Within PBEsol+DMFT, Mg1 Mn1 O8 W2 [#2] (2/2 SL) (remark: not the ground state) is found to have a maximum dynamically screened moment of a d shell in the paramagnetic state of 4.802 μ_B and a max. instantaneous d moment of 4.824 μ_B.
Within MACE-MPA-0 (machine-learned potential), Ba1 Ca1 In2 Sb4 Sr1 [#8] (1/1 SL) is found to have a Debye characteristic temperature from elastic data of 151.8 K.
Within HSE06, xenotime-type DyAsO4 (remark: doubtful) is found to have a theoretical band-gap energy of 5.03 eV.
Within r2SCAN+D3(BJ), Bi1 Ga1 Se1 [#12] is found to have a m_e* of 0.21 m_e.
Within PBEsol, NaCuMnTeSe [P3m1] (2 + 2 superlattice) is found to have a ΔH_f of -0.38 eV atom⁻¹.
Within HSE06, VMoNi4 [Pmmm] (1 + 1 superlattice) is found to have a ΔH_f of -0.04 eV atom⁻¹.
Mg3 S4 Zn1 [#215] was studied in HSE03, where its median optical excitation energy equals 7.913 eV.
Within PBEsol, Co1 Nb1 Ta1 [#125] (2/2 SL) is found to have a ΔH_f of -0.23 eV atom⁻¹.
LiCuAl2S4 [I-4] was studied in PBEsol, where its m_e* equals 0.43 m_e.
ZrTiTe2 [P-6m2] (2 + 2 superlattice) was studied in PBEsol, where its atomic volume equals 21.9 Å³/atom.
Al1 Te1 [#225] was studied in r²SCAN, where its density of states within about 0.4 eV of the Fermi energy equals 0.407 states/eV per atom.
Within v2-sregTM, cubic Laves phase LaOs2 is found to have a density of states within about 0.4 eV of the Fermi energy of 1.186 states/eV per atom.
Within HSE06, Pd6SeS [Amm2] (1 + 1 superlattice) is found to have a theoretical band-gap energy of 0.00 eV.
Within SevenNet-l3i5 (machine-learned potential), Fe4 Hf1 Zn1 [#216] is found to have a shear modulus (VRH average) of 51.63 GPa, an isotropic Young's modulus in the Voigt–Reuss–Hill (VRH) scheme of 140.5 GPa, an elastic stiffness c11 of 218.0 GPa, an elastic stiffness c12 of 142.3 GPa, an elastic stiffness c44 of 63.59 GPa and a Γ-point frequency of the computational cell's topmost phonon branch of 419.8 cm⁻¹.
Zr2CuAs2 [P63/mmc] was studied in SCAN+rVV10 (remark: doubtful: it includes the strain energy of another functional's geometry), where its ΔH_f equals -0.91 eV atom⁻¹.
HfZrCu2Ga2 [P-3m1] (1 + 1 superlattice) was studied in LDA, where its ΔH_f equals -0.45 eV atom⁻¹.
Within HSE06, Au1 Ga2 Re1 [#51] is found to have a density of states within about 0.4 eV of the Fermi energy of 0.296 states/eV per atom.
Co1 Pb1 Sn1 [#125] (2/2 SL) was studied in PBEsol, where its density of states within about 0.4 eV of the Fermi energy equals 0.743 states/eV per atom.
Al1 Cu1 Ni1 Zr1 [#164] was studied in r2SCAN+rVV10, where its ΔH_f equals -0.52 eV atom⁻¹.
Within AM05, Ta1 Zn3 [#187] (remark: doubtful: it includes the strain energy of another functional's geometry) is found to have a ΔH_f of 0.07 eV atom⁻¹.
C1 Nb1 Zr1 [#156] (1/1 SL) was studied in PBEsol, where its atomic volume equals 15.0 Å³/atom.
ScRuGa [Imma] was studied in HISS, where its atomic volume equals 16.2 Å³/atom.
Co1 Ga1 Mn1 Rh1 [#216] was studied in LDA, where its isotropic aggregate V_P equals 6.037 km/s, its polycrystalline shear wave velocity equals 3.082 km/s and its Debye characteristic temperature from elastic data equals 449.6 K.
Ti2CuZn3 [R-3m] was studied in OFR2, where its density of states within about 0.4 eV of the Fermi energy equals 0.552 states/eV per atom, its spin polarization around the Fermi energy equals 4.14 % and its max. atomic spin moment m_s equals 0.917 μ_B.
Sr2MgZnN [P4/mmm] was studied in PET-MAD-S 1.6 (machine-learned potential), where its elastic stiffness c44 equals 35.20 GPa, its Γ-point frequency of the computational cell's topmost phonon branch equals 577.9 cm⁻¹, its Voigt-Reuss-Hill Poisson ratio ν_VRH equals 0.230, its isotropic aggregate V_P equals 4.720 km/s, its polycrystalline shear wave velocity equals 2.795 km/s and its Debye characteristic temperature from elastic data equals 318.7 K.
Within PET-OMAD-S (machine-learned potential), Ir5 Ta1 [#12] is found to have a ΔH_f of -0.36 eV atom⁻¹.
Cd1 Pb2 S2 Se2 Sn1 [#10] (2/2 SL) was studied in PBEsol, where its ΔH_f equals -0.49 eV atom⁻¹.
Within r2SCAN+D3(BJ), S1 Ta1 Te3 Zr1 [#156] is found to have a density of states within about 0.4 eV of the Fermi energy of 0.422 states/eV per atom.
Hf1 In1 N2 [#129] (2/2 SL) was studied in PET-OMat-S (machine-learned potential), where its ΔH_f equals -0.69 eV atom⁻¹.
Ag2 Al1 La1 Pb1 [#123] (2/2 SL) was studied in r²SCAN, where its atomic volume equals 24.0 Å³/atom.
Within HSE06, Bi1 Co1 Ga1 In1 La1 [#47] (1/1 SL) is found to have a density of states within about 0.4 eV of the Fermi energy of 0.409 states/eV per atom, a shear modulus (VRH average) of 30.60 GPa, an isotropic Young's modulus in the Voigt–Reuss–Hill (VRH) scheme of 80.20 GPa, a Voigt-Reuss-Hill Poisson ratio ν_VRH of 0.310, an isotropic aggregate V_P of 3.682 km/s and a polycrystalline shear wave velocity of 1.931 km/s.
Co1 Ir1 Mo2 Rh2 Ta2 [#47] (1/1 SL) was studied in HSE06, where its Debye characteristic temperature from elastic data equals 391.3 K.